crystal & case & theory & remark & segregation energy at the most stable site, relative to the most stable site in bulk Cu (negative = bound) [eV] \\
\hline
H-decorated Σ13 [001](510) symmetrical tilt boundary in fcc copper & number of solute atoms per unit GB area = 1.02 nm⁻² & RPBE & the same calculation in r2SCAN missed its lab check & -0.23 \\